Calculated properties

compound, symmetry, method, result
Cs₂Na₃LiF₆, C2, DFT-r2SCAN, mean interatomic distance between sodium and its 5 nearest neighbouring atoms 2.238 Å; mean interatomic distance between lithium and its 5 nearest neighbouring atoms 2.069 Å
Cs₂K₃NaH₄F₂, C2, DFT-r2SCAN, mean interatomic distance between sodium and its 5 nearest neighbouring atoms 2.407 Å; mean interatomic distance between potassium and its 5 nearest neighbouring atoms 2.634 Å
Na4SiCN4, C2/m, DFT-r2SCAN, mean interatomic distance between sodium and its 5 nearest neighbouring atoms 2.536 Å
Na3LiCl4, Imm2, DFT-r2SCAN, mean interatomic distance between sodium and its 5 nearest neighbouring atoms 2.721 Å